r2SCAN+rVV10 predicts that a Cs<sub>2</sub>CuO<sub>2</sub>(310) slab in I4/mmm has a surface energy of 0.35 J/m^2.
r²SCAN gives an ordered Mg<sub>0.6</sub>Hg<sub>0.4</sub>Se(031) slab in Imm2 a surface energy of 0.44 J/m^2.
r²SCAN predicts that a monoclinic O<sub>3</sub>Y<sub>2</sub>(20-1) slab in C2/m has a surface energy of 0.91 J/m^2. When O3Y2 (monoclinic, C2/m) is measured, the mean surface energy is 2.78 J/m² (surface enthalpy).
r²SCAN predicts that the (100) surface of ZnAl2Te4 in I-4 has a surface energy of 0.43 J/m^2.
r²SCAN gives the (10-12) surface of ZrTa2C3 in P-3m1 a surface energy of 1.73 J/m^2.
r2SCAN+U gives the (110) surface of NiCrO4·H2O in C2/c a surface energy of 0.59 J/m^2.
r2SCAN+rVV10 predicts that a Cd<sub>3</sub>Cs<sub>2</sub>Te<sub>4</sub>(011) slab in Ibam has a surface energy of 0.35 J/m^2.
r²SCAN predicts that an Al<sub>3</sub>Co<sub>7</sub>(510) slab in C2/m has a surface energy of 2.26 J/m^2.
r²SCAN gives a MgPRu<sub>2</sub>(010) slab in Cmcm a surface energy of 1.54 J/m^2.
r²SCAN predicts that the (010) surface of Sr2Ag5Cd5 in Pmmm has a surface energy of 0.75 J/m^2.
r²SCAN predicts that a Ca<sub>2</sub>O<sub>8</sub>Sn<sub>3</sub>(100) slab in C2/m has a surface energy of 0.85 J/m^2.
r²SCAN gives an Ag<sub>5</sub>Li<sub>5</sub>Mg<sub>2</sub>(311) slab in C2/m a surface energy of 0.74 J/m^2.
r²SCAN predicts that a La<sub>2</sub>O<sub>4</sub>Zn(110) slab in Cmce has a surface energy of 0.99 J/m^2.
r²SCAN predicts that the (107) surface of SrCdBi2 in I4/mmm has a surface energy of 0.53 J/m^2.
r²SCAN gives the (10-14) surface of TiCo3Ga2 in P-3m1 a surface energy of 2.01 J/m^2.
r²SCAN gives an α-Gd(20-23) slab a surface energy of 1.02 J/m^2.